DFT results

Calculations on trigonal In2AlN2P [P3m1, #156] with DFT-PBEsol yield a θ_D from the mean sound velocity of 363.4 K. With PET-MAD-S 1.6+D3(BJ) (machine-learned potential), we obtain for rhombohedral Li2AgBiBr6 [R3, #146] an elastic tensor component C44 of 8.57 GPa, a Hill-averaged Poisson ratio of 0.346, a polycrystalline longitudinal sound velocity of 2.752 km/s, an aggregate shear-wave velocity V_S of 1.335 km/s and a θ_D from the mean sound velocity of 149.7 K. Calculations on monoclinic VFe [P21/m, #11] with revTPSS (remark: not the ground state) yield a near-Fermi-level density of states (DOS, window half-width ≈ 0.2 eV) of 1.081 states/eV per atom, a mean carrier speed at the Fermi energy of 2.762 10⁵ m/s, a spin polarisation of the electronic states near the Fermi level of 47.16 % and a max. atomic spin moment m_s of 1.819 μB. As measured, VFe (CsCl type, ordered, Pm-3m) has an ordered moment of 1.14 μB (for Fe, approximate, derived from sublattice moments of 80% ordered sample). With rVV10, we obtain for rhombohedral SrGa2H6 [R3m, #160] an effective mass of electrons of 0.55 m0. With r2SCAN+SOC, we obtain for tetragonal Cr3MnIn2 [P4mm, #99] (remark: doubtful) a magnetic moment of 2.10 μ_B/atom. Calculations on tetragonal Pb3HgS4 [P4/mmm, #123] with HISS (remark: without LO-TO splitting) yield a highest-frequency Γ mode without LO–TO splitting of 288 cm^-1. With DFT (LDA), we obtain for tetragonal WAg2Cu [P4/mmm, #123] a ΔH_f of 0.38 eV per atom. With hybrid DFT (HSE06), we obtain for rhombohedral ordered Sn0.5Si0.125Ge0.375 [R3m, #160] a ΔH_f of 0.12 eV per atom.